First-principles data

According to DD-RSH-CAM, C on Mo's site in 3R-MoS2 in R3m has a (2−/−) level's depth below the conduction band minimum of 0.37 eV.

At the HSE06 level, H at a substitutional site in trigonal tellurium in P3$_1$21, no. 152 (remark: an unsure finite-size correction; spin-orbit coupling matters here, and is left out; this method missed its lab check) shows a (−/+) level's depth below the conduction band minimum of 0.45 eV.

At the HSE06 level, an O vacancy in amorphous In-Si oxide (In:Si = 5:1) (mean over 6 sites with 4 In around the O site) (remark: a learned potential made the glass; not checked against measurements; the RPA puts such levels lower in energy; leaves out sites that trap nothing; some of its traps are shallow in r2SCAN, and may ionise in a larger cell) shows a (0/2+) level's depth below the conduction band minimum of -0.20 eV and an E$_{CBM}$ − ε(+2/0), with any energy-lowering hop made in each charge state of -0.44 eV.

According to HISS, a substitutional chlorine impurity (Cl_O) in an amorphous oxide of Ga and Zn in the atomic ratio 5:1 (at an O site with original Ga–O bond lengths of 1.86, 1.86 and 1.95 Å) (remark: a learned potential made the glass; not checked against measurements; one site in one model; one of its charges may have a lower form; the ion has left its site, so it's more like an interstitial near a neutral vacancy; includes a lasting rearrangement of the glass) has a (−/+) level's depth below the conduction band minimum of 0.25 eV.

According to HSE06 (relaxed in HSE06), N occupying the oxygen site in amorphous 2:3:1 In-Ga-Zn oxide (oxygen site, original nearest neighbors: Ga 1.98 Å, In 2.14 Å, In 2.20 Å, In 2.28 Å) (remark: a learned potential made the glass; not checked against measurements, and a related check on crystals missed; one site in one model) has a (0/+) level's depth below the conduction band minimum of -0.37 eV, a (−/+) level relative to the valence band maximum of 2.00 eV and a (0/+) level relative to the valence band maximum of 2.93 eV.

At the r2SCAN with HSE06 band edges level, the Si interstitial in ordered In$_{0.125}$Al$_{0.875}$N in Cm, no. 8 (ordered phase of the alloy) (remark: a lower state may be missing; not converged with the cell's size; the host's gap may be too narrow) shows a (−/0) level's depth below the conduction band minimum of 0.86 eV.

According to DD-PBE0, H_i defect in amorphous In-Ti oxide, cation ratio In:Ti = 5:1 (average over sites) (remark: a learned potential made the glass; not checked against measurements; single trapped electrons weren't searched, and may be lower in hybrids; some of its traps are shallow in r2SCAN, and may ionise in a larger cell) has a (−/+) level's depth below the conduction band minimum of -0.30 eV and an E$_{CBM}$ − ε(+1/-1), with any energy-lowering hop made in each charge state of -0.31 eV.

According to HSE06 (relaxed in HSE06), Cl occupying the oxygen site in amorphous 1:1:2 In-Ga-Zn oxide (O site, pre-defect nearest-neighbor distances 1.94 Å (Zn), 2.00 Å (Zn), 2.12 Å (In), 2.14 Å (Ga)) (remark: a learned potential made the glass; not checked against measurements; one site in one model; one of its charges may have a lower form; includes a lasting rearrangement of the glass) has a (−/+) level's depth below the conduction band minimum of -0.88 eV.

According to HSE06 (relaxed in HSE06), interstitial O in amorphous InGaZnO4 (cooled at 3 K/ps) (at a site where it rests at charge 0 as a peroxide ion, with O bonded to Zn at 2.08 Å, Ga at 2.20 Å, Zn at 2.21 Å, and O bonded to Ga at 1.93 Å, In at 2.20 Å) (remark: a learned potential made the glass; not checked against measurements, and a related check on crystals missed; one site in one model; includes a lasting rearrangement of the glass) has a (2−/−) level's depth below the conduction band minimum of 1.40 eV, a (2−/0) level relative to the valence band maximum of 1.48 eV and a (2−/−) level relative to the valence band maximum of 1.17 eV.

At the HISS level, O vacancy in amorphous In–Zn–O with a cation ratio In:Zn of 1:2 (156-atom cell, configuration 5) (remark: a learned potential made the glass; not checked against measurements) shows an energy separation E$_C$ − E$_T$ for the +2/0 transition between the lowest-energy sites of the two charge states of -0.17 eV.

According to HSE06, H_i defect in amorphous In-Sn oxide, cation ratio In:Sn = 1:1 (average over sites) (remark: a learned potential made the glass; not checked against measurements; the RPA puts such levels lower in energy) has a charge transition level ε(+1/-1) below the CBM with the -1 state restricted to the hydride of -1.52 eV.

At the DD-RSH-CAM level, In incorporated on the Hf sublattice in baddeleyite-type hafnium(IV) oxide (remark: a charge may not be stable; this method missed its lab check) shows a (3−/−) level's depth below the conduction band minimum of 0.12 eV.

At the DD-PBE0 level, V_O in a-In-Sn-Zn-O (In:Sn:Zn = 1:1:1) (average over sites) (remark: a learned potential made the glass; not checked against measurements; leaves out sites that trap nothing, so probably too deep for the whole film; some of its traps are shallow in r2SCAN, and may ionise in a larger cell) shows a (0/2+) level's depth below the conduction band minimum of -0.09 eV, an E$_{CBM}$ − ε(+2/0), with any energy-lowering hop made in each charge state of -0.21 eV and a depth of the +2/0 charge-transition level below the conduction-band minimum, same site for both charge states of 0.22 eV.

At the HSE06 (relaxed in HSE06) level, interstitial hydrogen in amorphous indium gallium magnesium oxide (In:Ga:Mg = 1:1:1) (154-atom cell, configuration 6) (remark: a learned potential made the glass; not checked against measurements; the RPA puts such levels lower in energy) shows a (+1/-1) CTL below the CBM (minimum-energy site for each charge, hydridic H only at -1) of -0.43 eV and an energy separation E$_C$ − E$_T$ for the +1/-1 transition between the lowest-energy sites of the two charge states of 0.10 eV.

At the DD-RSH-CAM level, H incorporated on the O sublattice in α-niobium(IV) oxide (16f Wyckoff site, 3 Nb neighbours, mean distance 2.04 Å) (remark: a lower state may be missing; may be too shallow; a charge may not be stable; this method missed its lab check) shows a (−/0) level's depth below the conduction band minimum of 0.19 eV.

According to r²SCAN, N on O's site in amorphous In-Ga-Zn oxide (In:Ga:Zn = 2:1:3) (at an O site originally bonded to Ga at 1.86 Å, Zn at 1.95 Å, Ga at 1.95 Å) (remark: a learned potential made the glass; not checked against measurements, and a related check on crystals missed; the RPA puts such levels lower in energy; one site in one model) has a (−/+) level's depth below the conduction band minimum of 0.39 eV.